Calculated properties

DFT (PBEsol) predicts that Hf randomly substituted for W in cubic W in Im3̄m, #229 (3.0 per 100 lattice sites) has a shortest Hf–Hf distance of 2.79 Å, a minimum Hf–W nearest-neighbor distance of 2.73 Å and a shortest W–W distance of 2.65 Å.

DFT (PBEsol) predicts that Hf randomly substituted for Ru in hexagonal Ru in P6₃/mmc, #194 (3.1 per 100 lattice sites) has a shortest Hf–Hf distance of 2.81 Å, a minimum Hf–Ru nearest-neighbor distance of 2.60 Å and a shortest Ru–Ru distance of 2.54 Å.